First-principles data

| formula | space group | measured | functional | remark | ratio of bulk to shear moduli (K/G) | longitudinal wave speed cL [km/s] | transverse wave speed cT [km/s] | average acoustic velocity [km/s] | Debye temperature (ΘD) [K] | minimum lattice thermal conductivity κ_min [W/(m K)] |
|---|---|---|---|---|---|---|---|---|---|---|
| Ba2CaB2S6 | C2/m | - | r2SCAN | - | 2.31 | 4.50 | 2.36 | 2.64 | 272 | 0.61 |
| AgMg2 | I4/mmm, #139 | - | r2SCAN | metallic, and in good metals electrons carry most of the heat | 1.83 | 4.62 | 2.60 | 2.89 | 321 | 0.76 |
| Y2MnGe3 | Pmm2 | - | r2SCAN | metallic, and in good metals electrons carry most of the heat | 1.86 | 4.78 | 2.68 | 2.98 | 322 | 0.74 |
| NiC2N4H2 | Pnnm | - | r2SCAN | - | 2.00 | 4.81 | 2.63 | 2.94 | 405 | 1.2 |
| Cu9BaGe4 | I4/mcm, #140 | - | r2SCAN | metallic, and in good metals electrons carry most of the heat | 1.89 | 4.91 | 2.73 | 3.04 | 370 | 0.96 |
| La6N5S | C2/m, #12 | - | r2SCAN | metallic, and in good metals electrons carry most of the heat | 2.00 | 5.47 | 3.00 | 3.34 | 368 | 0.87 |
| PtIr2W | Ama2, #40 | - | r2SCAN | metallic, and in good metals electrons carry most of the heat | 2.36 | 5.06 | 2.63 | 2.95 | 358 | 0.96 |
| Cs2BeCl4 | Pnma | - | r²SCAN+rVV10 | - | 1.86 | 3.06 | 1.71 | 1.91 | 183 | 0.38 |
| Al4PtCa2Ge2 | I4/mmm, #139 | - | r2SCAN | metallic, and in good metals electrons carry most of the heat | 1.51 | 5.42 | 3.21 | 3.56 | 390 | 0.90 |
| Au4Cu4Ge | I4/mmm, #139 | - | r2SCAN | metallic, and in good metals electrons carry most of the heat | 6.56 | 3.51 | 1.25 | 1.42 | 171 | 0.55 |
| Pt3CaAs | I4mm, #107 | - | r2SCAN | metallic, and in good metals electrons carry most of the heat | 3.16 | 4.06 | 1.91 | 2.15 | 243 | 0.63 |
| SnMoHf2 | P4/mmm, #123 | - | r2SCAN | metallic, and in good metals electrons carry most of the heat | 2.41 | 4.32 | 2.23 | 2.50 | 275 | 0.67 |
| BiScCa | I4/mmm, #139 | - | r²SCAN+rVV10 | metallic, and in good metals electrons carry most of the heat | 1.55 | 4.01 | 2.36 | 2.62 | 255 | 0.52 |
| Sc3AsPO | P2_1/m, #11 | - | r2SCAN | metallic, and in good metals electrons carry most of the heat | 1.59 | 6.45 | 3.77 | 4.18 | 468 | 1.1 |
| AlAgCa6 | I4/mmm, #139 | - | r2SCAN | metallic, and in good metals electrons carry most of the heat | 1.64 | 4.39 | 2.54 | 2.82 | 259 | 0.50 |
| NiAs-type BaO | - | BaO (rock salt, Fm-3m): longitudinal speed of sound 4.489 km/s (280 K, adiabatic, Hill average of single-crystal constants, ultrasonic pulse), transverse speed of sound 2.473 km/s (280 K, adiabatic, Hill average of single-crystal constants, ultrasonic pulse), Debye temperature 291.6 K (298 K, from elastic constants, Hill average of single-crystal constants) | r2SCAN | - | 2.51 | 4.29 | 2.19 | 2.45 | 267 | 0.64 |
| half-Heusler BiRhTi | - | - | r2SCAN | - | 3.00 | 4.48 | 2.15 | 2.42 | 265 | 0.66 |
| GdRuO4 | C2/c | - | r2SCAN | - | 2.16 | 6.04 | 3.23 | 3.61 | 466 | 1.3 |
| Ca2Ir2InSn3 | Cm | - | r2SCAN | metallic, and in good metals electrons carry most of the heat | 1.99 | 4.00 | 2.20 | 2.45 | 259 | 0.59 |
| HfCrAgS4 | Imma, #74 | - | r2SCAN | - | 2.92 | 4.68 | 2.27 | 2.55 | 278 | 0.69 |
| MgCa3Te4 | P4/mmm, #123 | - | r²SCAN+rVV10 | - | 1.54 | 4.27 | 2.52 | 2.79 | 266 | 0.53 |
| HoSb | Fm-3m, #225 | - | r²SCAN+rVV10 | metallic, and in good metals electrons carry most of the heat | 1.58 | 3.91 | 2.29 | 2.54 | 247 | 0.50 |
| Ir2La4Te | R-3m, #166 | - | r²SCAN+rVV10 | metallic, and in good metals electrons carry most of the heat | 2.03 | 2.98 | 1.62 | 1.81 | 171 | 0.35 |
| Ag7ScF12 | R-3 | - | r2SCAN | metallic, and in good metals electrons carry most of the heat | 5.40 | 3.54 | 1.36 | 1.55 | 188 | 0.58 |